When a C atom (in C2H7OSn; bonded to 3 H and Sn; one of 2 alike) of the adsorbed product of the step O-SnMe3* + H2O → O-SnMe2(OH)* + CH4 (earlier: SnMe4 binds at O-H and loses Me as CH4) on hydroxylated wurtzite ZnO(0001), with 5.6 bridging OH per nm² (coverage 0.92 per nm²) is calculated with r2SCAN+rVV10 (remark: the slab has an unscreened polarization field; the product may have lower forms), the r(C-H) is 1.09 angstrom, the r(C-Sn) is 2.14 angstrom and the height relative to the topmost heavy atom of the surface before adsorption is 2.8 angstrom.